* P63/mmc Cr2AlC(0001) on Pm-3m Ca3SnO(110): r2SCAN+rVV10 with HSE06 band edges (remark: this method failed a lab check: a barrier's change between two metals on one substrate) n-type Schottky barrier height 0.54 eV, p-type Schottky barrier height -0.30 eV